Computed values

SCAN+rVV10 predicts that Sn substituting for Sb (site 3 of 5) in Ga4Al2AsSb5 [P3m1] (1 in 20) (remark: doubtful: it includes the strain energy of another functional's geometry) has a substitution energy of 0.94 eV. PBEsol predicts that a P-on-S substitution in MgCdSTe [I212121, No. 24] (1 in 8) has a substitution energy of 2.55 eV. SevenNet-0 (machine-learned potential) predicts that Hg substituting for In (site 6 of 6) in In8P3As5 [Cm] (1 in 16) has a substitution energy of 0.70 eV. HSE06 gives a Cd-on-Ag substitution in TiAg2 [P6/mmm, No. 191] (1 in 18) (remark: doubtful: the cells may differ in a second way, such as a distortion that only some of them made, so their differences needn't come from the stated change) a substitution energy of -0.46 eV. SevenNet-l3i5 (machine-learned potential) gives a Ge-on-P substitution (6-fold site) in In2PSb [P-1, No. 2] (1 in 9) a substitution energy of 0.35 eV. PBEsol gives a Ni-on-Ir substitution (next to 12 Ir) in RuIr7 [Fm-3m, No. 225] (1 in 28) a substitution energy of 0.15 eV. vdW-DF2 gives a Sc-on-Ag substitution in chalcopyrite AgInTe2 (1 in 8) a substitution energy of -1.20 eV. HSE06 gives a Nb-on-vanadium substitution in V2NAs [P63/mmc, No. 194] (1 in 16) a substitution energy of 0.15 eV. LDA gives an As-on-Si substitution in ZrPtSi [Pnma, No. 62] (1 in 8) (remark: doubtful: it includes the strain energy of another functional's geometry) a substitution energy of 0.74 eV. WC gives Ca substituting for Lu in fergusonite LuNbO4 [C2/c] (1 in 4) (remark: doubtful: it includes the strain energy of another functional's geometry) a substitution energy of 3.68 eV. PBEsol predicts that As substituting for O in Li2O [Fm-3m] (1 in 16) has a substitution energy of 7.79 eV. PET-OMAD-S (machine-learned potential) predicts that a Br-on-Te substitution in CuSbTe [P213, No. 198] (1 in 8) has a substitution energy of -0.13 eV. HSE06 predicts that Br substituting for Se in MgCd5SeTe5 [Pm] (1 in 4) (remark: doubtful: it includes the strain energy of another functional's geometry) has a substitution energy of 1.04 eV. PBEsol gives an Al-on-Sn substitution (site 2 of 3) in La2Ni3IrSn4 [C222, No. 21] (1 in 12) a substitution energy of 0.04 eV. TM gives an Y-on-Pt substitution in Cu3Au-type TiPt3 (1 in 24) (remark: doubtful: it includes the strain energy of another functional's geometry) a substitution energy of 1.50 eV. LDA predicts that a Ga-on-Zn substitution (site 2 of 2) in α-Zn2SiO4 (1 in 12) (remark: doubtful: it includes the strain energy of another functional's geometry) has a substitution energy of 0.85 eV.